Calculated properties

formula & symmetry & case & theory & remark & result \\
\hline
amorphous In-Zn oxide (In:Zn = 1:3) & - & O atom (bonded to 3 Zn at 1.86 to 1.95 Å), defect-free, quenched sample 1 & LAK on r²SCAN geometries & such values missed their lab check; a learned potential made the glass & ¹⁷O quadrupole coupling constant (C_Q) 2.69 MHz \\
c-boron nitride & - & aluminum in an interstitial position, using elemental reference phases for the atomic chemical potentials & r²SCAN with HSE06 band edges & a lower state may be missing; the guest may have taken a host atom's site; not checked against measurements & formation energy (E$_F$ = E$_g$/2) 11.86 eV; thermodynamically stable charge state at E$_F$ = E$_{VBM}$ + E$_g$/2 1 e \\
interfacial C in the Mo(110)/Ti-TiN(111) coincidence interface (Ti-terminated TiN) & - & one solute atom per 0.98 nm², with TiN strained 0.2% and -2.7% to fit a 14:13 surface-cell match at 0.8° rotation & RPBE & the same calculation in r2SCAN missed its lab check; an idealized interface, with no sites tried inside the TiN & Rice-Wang change in cleavage work per impurity atom (negative when embrittling), impurity left on the Mo side of the cleaved interface 0.63 eV \\
a-In–Ga–Zn–O with cation ratio In:Ga:Zn = 5:1:3 & - & O atom (neighbours Ga at 1.93 Å (which has 5 O), Zn at 2.04 Å (4 O), Zn at 2.08 Å (5 O), In at 2.21 Å (6 O)), melt-quench model no. 3, without defects, 1 eV smearing, energy calibration from the experimental ZnO peak position & LAK with a full core hole on r²SCAN geometries & not checked against measurements; a learned potential made the glass & O K-edge absorption cross section at the 1st of 4 peaks 1.12 Mb; cross section at the 2nd of 4 maxima in the O K-edge NEXAFS 0.59 Mb; maximum cross-section of the 3rd of 4 peaks in the O K-edge absorption spectrum 0.77 Mb; oxygen K-edge X-ray absorption cross section at peak 4 of 4 0.42 Mb \\
reaction WOS(g) → WO(g) + S(g) & - & - & r²SCAN-D4//ωB97X-D3(BJ) & not checked against measurements; a ground state's spin is unsure & energy required to break the bond at T = 0 K 5.40 eV \\
Ce-substituted polar orthorhombic HfO$_2$ (6.25% of cation sites) with plane-by-plane dopant filling of adjacent cation planes normal to the Pca2_1 c axis & - & at zero stress, Hf$_{30}$Ce$_2$O$_{64}$ supercell without domain walls, tensor axes: 1 long axis, 3 along P (P = 0 in fluorite) & PBEsol & not checked against measurements & elastic constant C$_{44}$ 88 GPa; elastic constant C$_{55}$ 86 GPa; elastic constant C$_{66}$ 126 GPa \\
gas-phase DEA reaction GeH$_2$F + e⁻ → GeH$_2$ + F⁻ & - & - & PBE0-D3(BJ)//ωB97X-D3(BJ) & not checked against measurements & thermochemical threshold E$_{th}$(0 K) 0.98 eV \\
gas-phase dissociation ZnCl(Me-amd) → Zn(Me-amd) + Cl & - & Me-amd: N,N'-dimethylacetamidinato & r²SCAN-D4//ωB97X-D3(BJ) & not checked against measurements & energy required to break the bond at T = 0 K 4.62 eV \\
hydroxylated monoclinic HfO2(-111), with 2.3 terminal OH and 2.3 bridging OH per nm² & - & band of the skeletal bend at Hf bonded to seven O (mixed with the symmetric Hf-O stretch of OH bonded to two Hf; skeletal bend at Hf bonded to two Cl and four O; 2 modes per cell) at the reacting site after the step O-HfCl3* + H2O → O-HfCl2(OH)* + HCl (earlier: HfCl4 binds at O-H and loses Cl as HCl), 1.3 nm² cell & PBEsol & not checked against measurements; the product may have lower forms; less sure, as it couples to atoms that were held; rough, from few k-points & IR intensity per cell summed over both in-plane directions 490 km/mol \\
trilayer with WSe$_2$ outer layers and a MoSe$_2$ middle layer, arranged AbA CaC AcA starting from the lowest layer & - & site letters run upward, cations lowercase and anions uppercase, layers constrained to equal in-plane lattice constants & r²SCAN+rVV10 & not checked against measurements & vertical distance between the adjacent surface atomic planes of layers 1 and 2, counted from the bottom 3.271 angstrom; vertical distance between the adjacent surface atomic planes of layers 2 and 3, counted from the bottom 3.261 angstrom \\
gas-phase reaction GaHEt2 → GaEt2 + H & - & - & a collision-limit estimate on ωB97M-V//PBE0-D3(BJ) & not checked against measurements & upper limit of log10 k∞ (k∞ in s⁻¹) at 200 °C -20.7; upper limit of log10 k∞ (k∞ in s⁻¹) at 300 °C -14.3; upper limit of log10 k∞ (k∞ in s⁻¹) at 400 °C -9.7 \\
a-InGaZnO$_4$ (low density, 4.75 g/cc) & - & Ga atom (bonded to 4 O; 3.53 Å from the defect) at interstitial H (charge +1; as a hydroxyl; nearest metals Ga at 2.5 Å, In at 2.8 Å, In at 2.9 Å, In at 3.0 Å and In at 3.0 Å) & HSE06 on r²SCAN geometries & such values missed their lab check; a learned potential made the glass; includes a lasting rearrangement of the glass & nuclear quadrupole coupling constant C_Q of ⁷¹Ga 26.5 MHz \\
BaNb$_4$O$_6$ & P4/mmm & structure optimized with r2SCAN & PBEsol & - & ballistic-limit conductance per cross-sectional area, current crossing the (001) plane 0.280 ×10¹⁵ S/m²; ballistic-limit conductance per cross-sectional area, current crossing the (100) plane 0.377 ×10¹⁵ S/m²; ballistic-limit conductance per cross-sectional area, current crossing the (110) plane 0.328 ×10¹⁵ S/m²; ballistic-limit conductance per cross-sectional area, current crossing the (101) plane 0.377 ×10¹⁵ S/m²; ballistic-limit conductance per cross-sectional area, current crossing the (111) plane 0.348 ×10¹⁵ S/m² \\
TiSi$_2$ (titanium disilicide) & Fddd & phosphorus in an interstitial position, another low site, P takes a site of Si and pushes that atom out, P next to 5 Si and 5 Ti, host Si displaced off the lattice sites, 0.21 Å from the nearest ideal Si site & r2SCAN & - & partial charge on phosphorus from Bader analysis -1.30 e; P Bader volume 17.5 Å3 \\
1/4 W$_4$Cl$_{16}$S$_4$(s) → WCl$_4$S(g) & - & molecular crystal, sp. gr. P21/c, Z(primitive) = 2 & PBE0-D4//rev-vdW-DF2 & the same calculation in rev-vdW-DF2 missed its lab check on differences between like compounds & vibrationless sublimation energy Δ$_{sub}$E at 0 K 90.1 kJ mol⁻¹; ΔH$_{sub}$(298 K) 85.2 kJ mol⁻¹ \\
aqueous conversion of [Ti(C5H7NO4)(OH)2(H2O)] (distorted octahedral, singlet, ligand bound by 1 amine N and 2 carboxyl O) to [TiO(C5H8NO4)(OH)(H2O)2] (trigonal bipyramidal, singlet, ligand bound by 1 carboxyl O, protonated at amine N) & - & balanced by liquid water; ligand, in any protonation state: L-glutamate & LC-ωPBE-D3(BJ)/SMD//B3LYP-D4 with no outer waters & not checked against measurements & standard-state Gibbs free energy change (25 °C) 21.6 kJ mol⁻¹ \\
α-As2Te3 & C2/m & In on As's site, on the 4i site with 6 Te neighbours at a mean 2.87 Å, with the pure elements as reservoirs & rev-vdW-DF2 with HSE06 band edges & not checked against measurements & formation energy (E$_F$ = E$_g$/2) -0.45 eV; thermodynamically stable charge state at E$_F$ = E$_{VBM}$ + E$_g$/2 0.00 e \\
O-loss channel forming MoOCl$_2$⁻ in DEA to gaseous MoO$_2$Cl$_2$ & - & - & PBE0-D3(BJ)//ωB97X-D3(BJ) & not checked against measurements & thermochemical threshold E$_{th}$(0 K) 3.89 eV \\
H-loss channel forming GeF⁻ in DEA to gaseous GeHF & - & - & PBE0-D3(BJ)//ωB97X-D3(BJ) & not checked against measurements & thermochemical threshold E$_{th}$(0 K) 1.67 eV \\
α-cristobalite SiO$_2$(101) slab with single (Q3) silanols at a coverage of 4.9 nm⁻² & - & O atom (in C4H9AlO; bonded to C and Al; accepting an H bond from O) of the adsorbed product of the step O-AlMe(OiPr)* + H → O-Al(OiPr)(CH2)* + H2 (earlier: AlMe2(OiPr) monomer binds at O-H and loses Me as CH4), surface coverage 0.61 nm⁻² & r²SCAN ΔSCF on r²SCAN+rVV10 geometries & its lab check passed, but had no case like this; the product may have lower forms & O 1s BE (vs. E$_{vac}$ of the adsorbate-free surface, one-point calibration to experiment) 536.79 eV; O 1s binding energy shift relative to the substrate peak -1.18 eV; O 1s XPS shift due to initial-state effects, measured from the substrate's own peak -0.98 eV; core-hole screening contribution to the O 1s BE shift relative to the substrate signal -0.20 eV \\
the reaction C2H6* → C2H5* + H* on Mo(321) & - & - & harmonic transition-state theory on r²SCAN+rVV10//rev-vdW-DF2 & the same calculation in rev-vdW-DF2 missed its lab check on barriers & log10 of the forward rate coefficient in s⁻¹ at 200 °C 8.7; log10 of the forward rate coefficient in s⁻¹ at 300 °C 9.3; log10 of the forward rate coefficient in s⁻¹ at 400 °C 9.6; log10 of the backward rate constant in site⁻¹ s⁻¹ at 300 °C and unit coverages -0.1; log₁₀ of the surface reaction probability per collision from the gas phase at 300 °C -1.2 \\
diamond cubic silicon & Fd$\bar{3}$m & carbon on a lattice site paired with gold on a lattice site, charge +1, Cs but nearly C3v symmetry, local vibrational mode: the highest of 2, mainly a stretch of Si-C & r2SCAN & - & harmonic wavenumber ν̃ 659 cm⁻¹; ω$_{harm}$ (64-site cell, 1 k-point) 686 cm⁻¹; vibrational frequency in the harmonic approximation with the defect's C labelled as ¹³C rather than ¹²C 638 cm⁻¹; harmonic vibrational frequency with silicon-30 substituted for silicon-28 at a site 1.93 Å from the defect's carbon atom 655 cm⁻¹ \\
CH$_2$CHCH$_2$* → CH$_2$CH* + CH$_2$* over the Si-terminated (011) facet of PtSi (b < a < c) & - & - & rev-vdW-DF2 & not checked against measurements & ΔE$_{rxn}$ (species adsorbed separately) 0.85 eV \\
the gas-phase ion-pair formation e⁻ + SbOBr3 → SbOBr2⁺ (rearranged) + Br⁻ + e⁻ & - & - & CCSD(T)//ωB97X-D3(BJ) & not checked against measurements & thermochemical threshold E$_{th}$(0 K) 7.76 eV \\